Simulation summary

When a surface Al atom (bonded to 5 O, and to N of the adsorbate; 1.8 Å below the adsorbate-free surface's top heavy atom) beside intact adsorbed HNEt2 on amorphous Al2O3 with 7.2 OH groups/nm² (θ = 0.90 nm⁻²) is calculated with PBEsol ΔSCF on r²SCAN+rVV10 geometries (remark: one small patch, and a learned potential made the glass; the surface is metastable, as it has a lower form), the core-level Al 2p3/2 binding-energy shift (relative to the substrate's own line) is 0.55 eV.